Computed values

* BiOsBa2O6 (R-3, no. 148): r2SCAN (remark: not the ground state) net spin moment 0.3 μB per atom
* HgMnSeTe (P3m1, no. 156): TASK (remark: not the ground state) net spin moment 1.2 μB per atom
* VHfS2Te2 (P-3m1, no. 164): LDA net spin moment 0.2 μB per atom
* MnCuCaGe2 (I-4m2, no. 119): LAK net spin moment 0.8 μB per atom
* V3MoS5Se3 (P3m1): PBEsol net spin moment 0.2 μB per atom
* MnAg2 (P4/nmm): r2SCAN (remark: not the ground state) net spin moment 1.3 μB per atom
* Ni2PtCoN (P4/mmm, no. 123): rev-vdW-DF2+SOC (remark: not the ground state) net spin moment 0.0 μB per atom
* BaMnSO (P21/m): PBEsol+SOC net spin moment 0.0 μB per atom